Calculated properties

| formula | space group | method | result |
|---|---|---|---|
| AtBi<sub>6</sub>O<sub>12</sub> | R-3 | r²SCAN+rVV10 | effective mass of holes in the a–b plane 11 mₑ; hole eff. mass (c direction) 1.9 mₑ |
| norrishite (KLiMn<sub>2</sub>O<sub>12</sub>Si<sub>4</sub>) | - | r²SCAN+U | effective mass of holes in the a direction 36 mₑ |
| H<sub>4</sub>NaO<sub>8</sub>PS | P2<sub>1</sub> | r²SCAN+rVV10 | effective mass of holes in the a direction 8.2 mₑ; hole effective mass along b 30 mₑ |
| AsGeP | P1 | r²SCAN+rVV10 | effective hole mass along a direction tilted 6° from the c axis 0.23 mₑ; hole effective mass at 6° from the normal to the bc plane 0.37 mₑ; hole effective mass at 8° from the b axis 1.3 mₑ |
| MnO<sub>6</sub>RhV | P-31c | r²SCAN+U | effective mass of holes in the a–b plane 4.8 mₑ; hole eff. mass (c direction) 3.3 mₑ |
| CaN<sub>6</sub>Pa<sub>2</sub>Sr<sub>3</sub> | C2/m | DFT (r2SCAN) | effective mass of holes in the a direction 0.88 mₑ; hole effective mass along b 5.2 mₑ |
| Ba<sub>2</sub>FP | P3m1 | r²SCAN+rVV10 | effective mass of holes in the a–b plane 3.6 mₑ |
| alpha-NiO<sub>6</sub>PbSe<sub>2</sub> | - | r²SCAN+U | effective mass of holes in the a direction 6.8 mₑ; hole effective mass along b 7.3 mₑ; hole eff. mass (c direction) 8.3 mₑ |
| ordered Cd<sub>0.5</sub>Zn<sub>0.5</sub>O | P3m1 | DFT (r2SCAN) | effective mass of holes in the a–b plane 1.0 mₑ; hole eff. mass (c direction) 2.7 mₑ |
| CsHgNaSe | P4/nmm | r²SCAN+rVV10 | effective mass of holes in the a–b plane 1.4 mₑ |
| BiLaO<sub>8</sub>V<sub>2</sub> | I-4m2 | DFT (r2SCAN) | effective mass of holes in the a–b plane 2.8 mₑ; hole eff. mass (c direction) 1.1 mₑ |
| C<sub>14</sub>H<sub>12</sub>Cl<sub>2</sub>Te<sub>2</sub> | C2/c | r²SCAN+rVV10 | hole eff. mass (c direction) 4.0 mₑ; hole effective mass along b 12 mₑ |